Crystal & Space group & Case & Functional & Surface energy per unit area [J/m^2] \\
\hline
tolovkite (IrSbS) & - & (201) facet & r2SCAN+rVV10 & 1.79 \\
ThAl$_{4}$C$_{4}$ (110) surface & I4/m & - & r2SCAN & 1.76 \\
SrPtAl$_{4}$ (102) surface & Pmma & - & r2SCAN & 1.00 \\
D023 Pd$_{3}$Tl (116) surface & - & - & r2SCAN & 1.27 \\
Sm2O3 & P-3m1 & (01-13) surface & r2SCAN & 1.20 \\
CuMg$_{2}$InSe$_{4}$ (110) surface & Cm & - & r2SCAN+rVV10 & 0.60 \\
Sc$_{2}$VRe$_{3}$ (10$\bar{1}$7) surface & R$\bar{3}$m & - & r2SCAN & 2.64 \\
CsPt2Te3 & P-3m1 & (0001) surface & r2SCAN+rVV10 & 0.16 \\